Computed values

Formula	Symmetry	Theory	Remark	Formation enthalpy [eV/atom]
orthorhombic Pb4SSe3	Pmm2, no. 25	LDA	doubtful: it includes the strain energy of another functional's geometry	-0.52
tetragonal RbVO2	P4/mmm, no. 123	GGA-PBE	-	-0.68
monoclinic Ga4Al4NP7	Cm, no. 8	LAK	doubtful: it includes the strain energy of another functional's geometry	-0.61
trigonal HfRu3Nb2N6	P3m1, no. 156	GGA-PBE	doubtful: it includes the strain energy of another functional's geometry	-0.31
trigonal WMo3N4	P-3m1, no. 164	PET-MAD-S 1.6 (machine-learned potential)	-	-0.43
orthorhombic HfTiN	Pmn21, no. 31	r²SCAN	doubtful: it includes the strain energy of another functional's geometry	-1.41
tetragonal Au2Sb	P4/nmm, no. 129	PW91	doubtful: it includes the strain energy of another functional's geometry	0.04
GdPrNi12P7	P-6	PBE+U	-	-0.75